At the PBEsol level, orthorhombic NbRhCu2Ni2 intermetallic (space group Imm2) shows a formation energy from the elements of -0.19 eV/atom.

At the r2SCAN level, orthorhombic Mg2PdO4 (magnesium palladium oxide) (space group Cmmm) shows a formation energy from the elements of -2.01 eV/atom.